First-principles data

Compound  Space group  System  Theory  Remark  Result
ordered Hf0.5Zr0.5O2  P2_1, no. 4  interstitial As atom (As(i)), atomically ordered alloy, each species in equilibrium with its pure elemental phase  r²SCAN with HSE06 band edges  a lower state may be missing; not checked against measurements  formation energy (EF = Eg/2) 6.48 eV; most stable charge state with the Fermi level at midgap 3 e
AsGeSe  Pnna, no. 52  F incorporated on the Se sublattice (F(Se)), chemical potentials referenced to the elemental phases  r²SCAN+rVV10 with HSE06 band edges  not checked against measurements  formation energy (EF = Eg/2) -1.40 eV; most stable charge state with the Fermi level at midgap 1 e
zinc blende AsGa  F-43m, no. 216  Er incorporated on the Ga sublattice (Er(Ga)), chemical potentials referenced to the elemental phases  rev-vdW-DF2 with HSE06 band edges  the guest's 4f shell is frozen; not checked against measurements  formation energy (EF = Eg/2) -0.01 eV; most stable charge state with the Fermi level at midgap 0.00 e
YAG (Y3Al5O12)  Ia-3d  interstitial Mg, with the pure elements as reservoirs  r²SCAN with HSE06 band edges  a lower state may be missing; not checked against measurements  formation energy (EF = Eg/2) 0.72 eV; most stable charge state with the Fermi level at midgap 2 e
cubic SrTiO3  Pm-3m  N on O's site, with the pure elements as reservoirs  r²SCAN with HSE06 band edges  not checked against measurements  formation energy (EF = Eg/2) 5.04 eV; most stable charge state with the Fermi level at midgap -1 e
rutile SnO2  P42/mnm  interstitial Ti, with the pure elements as reservoirs  r²SCAN with HSE06 band edges  a lower state may be missing; an unsure finite-size correction; not checked against measurements  formation energy (EF = Eg/2) -4.73 eV; most stable charge state with the Fermi level at midgap 4 e
β-MoSi2  P6222  interstitial Co, with the pure elements as reservoirs  rev-vdW-DF2 with HSE06 band edges  an unsure finite-size correction; a lower state may be missing; not checked against measurements  formation energy (EF = Eg/2) 1.89 eV; most stable charge state with the Fermi level at midgap -1 e
rutile O2Ti  P4_2/mnm, no. 136  Ga incorporated on the Ti sublattice (Ga(Ti)), chemical potentials referenced to the elemental phases  hybrid DFT (HSE06)  a hybrid suits this metal reservoir poorly; not checked against measurements  formation energy (EF = Eg/2) 4.77 eV; most stable charge state with the Fermi level at midgap -1 e; formation energy at the VBM for charge state +1 5.64 eV; formation energy at the VBM for charge state -1 6.48 eV
2H-MoS2  P63/mmc  As on Mo's site, with the pure elements as reservoirs  r²SCAN+rVV10 with HSE06 band edges  not checked against measurements  formation energy (EF = Eg/2) 5.37 eV; most stable charge state with the Fermi level at midgap -1 e
B-Nb2O5  C2/c  interstitial Cl, with the pure elements as reservoirs  r²SCAN with HSE06 band edges  a lower state may be missing; not checked against measurements  formation energy (EF = Eg/2) 2.66 eV; most stable charge state with the Fermi level at midgap 1 e
zinc-blende InAs  F-43m  Re on In's site, with the pure elements as reservoirs  r²SCAN+rVV10 with HSE06 band edges  not checked against measurements  formation energy (EF = Eg/2) 3.02 eV; most stable charge state with the Fermi level at midgap 1 e
alpha-Bi2Te3  -  interstitial H atom (H(i)), chemical potentials referenced to the elemental phases  hybrid DFT (HSE06)  a lower state may be missing; not checked against measurements  formation energy (EF = Eg/2) 0.93 eV; most stable charge state with the Fermi level at midgap 1 e; formation energy at the VBM for charge state +1 0.51 eV; formation energy at the VBM for charge state -1 1.72 eV
GeSi3  P-4m2  Zr on Ge's site, an ordered alloy, with the pure elements as reservoirs  hybrid DFT (HSE06)  a hybrid suits this metal reservoir poorly; not checked against measurements  formation energy (EF = Eg/2) 2.31 eV; most stable charge state with the Fermi level at midgap 0.00 e; formation energy at the VBM for charge state 0 2.31 eV
3C-CSi  F-43m, no. 216  Cr incorporated on the Si sublattice (Cr(Si)), chemical potentials referenced to the elemental phases  hybrid DFT (HSE06)  a hybrid suits this metal reservoir poorly; not checked against measurements  formation energy (EF = Eg/2) 2.66 eV; most stable charge state with the Fermi level at midgap 0.00 e; formation energy at the VBM for charge state +1 2.51 eV; formation energy at the VBM for charge state 0 2.66 eV
cubic InP  F-43m, no. 216  B incorporated on the P sublattice (B(P)), chemical potentials referenced to the elemental phases  hybrid DFT (HSE06)  not checked against measurements  formation energy (EF = Eg/2) 3.54 eV; most stable charge state with the Fermi level at midgap -2 e; formation energy at the VBM for charge state 0 4.06 eV; formation energy at the VBM for charge state -1 4.37 eV; formation energy at the VBM for charge state -2 4.95 eV
diamond cubic Si  Fd-3m, no. 227  interstitial Al atom (Al(i)), chemical potentials referenced to the elemental phases  r²SCAN with HSE06 band edges  a lower state may be missing; not checked against measurements  formation energy (EF = Eg/2) 2.79 eV; most stable charge state with the Fermi level at midgap 1 e
B-O5Ta2  -  Li incorporated on the Ta sublattice (Li(Ta)), chemical potentials referenced to the elemental phases  rev-vdW-DF2 with HSE06 band edges  not checked against measurements  formation energy (EF = Eg/2) 7.71 eV; most stable charge state with the Fermi level at midgap -4 e
ZnInGaO4  R3m  Nb on Zn's site, with the pure elements as reservoirs  rev-vdW-DF2 with HSE06 band edges  an unsure finite-size correction; not checked against measurements  formation energy (EF = Eg/2) -5.07 eV; most stable charge state with the Fermi level at midgap 3 e
Aurivillius-phase SrBi2Ta2O9  Cmc21  Nb on Bi's site, with the pure elements as reservoirs  hybrid DFT (HSE06)  a hybrid suits this metal reservoir poorly; not checked against measurements  formation energy (EF = Eg/2) -4.97 eV; most stable charge state with the Fermi level at midgap 2 e; formation energy at the VBM for charge state +2 -8.76 eV
romarchite (OSn)  -  Na incorporated on the Sn sublattice (Na(Sn)), chemical potentials referenced to the elemental phases  r²SCAN+rVV10 with HSE06 band edges  an unsure finite-size correction; not checked against measurements  formation energy (EF = Eg/2) -1.08 eV; most stable charge state with the Fermi level at midgap -1 e
γ-InSe  -  C incorporated on the Se sublattice (C(Se)), 3a site, 3-fold coordinated by In, average neighbour distance 2.65 Å, with elemental reservoirs  r²SCAN+rVV10 with HSE06 band edges  not checked against measurements  formation energy (EF = Eg/2) 4.94 eV; most stable charge state with the Fermi level at midgap -1 e
ferroelectric orthorhombic HfO2  -  Br incorporated on the O sublattice (Br(O)), substitutional 4a site bonded to 3 Hf and 1 O, mean bond length at the site 2.21 Å, atoms exchanged with the pure elemental phases  hybrid DFT (HSE06)  not checked against measurements  formation energy (EF = Eg/2) 6.11 eV; most stable charge state with the Fermi level at midgap 1 e; formation energy at the VBM for charge state +1 3.07 eV
ordered PbZr0.5Ti0.5O3  R3m, no. 160  C incorporated on the O sublattice (C(O)), site 9b, coordination Zr ×1, Ti ×1, Pb ×1, d_avg = 2.19 Å, μi = μi(pure element)  r²SCAN with HSE06 band edges  an unsure finite-size correction; not checked against measurements  formation energy (EF = Eg/2) 5.28 eV; most stable charge state with the Fermi level at midgap 6 e
MgAl2O4 spinel  Fd-3m  Li on Mg's site, with the pure elements as reservoirs  rev-vdW-DF2 with HSE06 band edges  not checked against measurements  formation energy (EF = Eg/2) 1.75 eV; most stable charge state with the Fermi level at midgap -1 e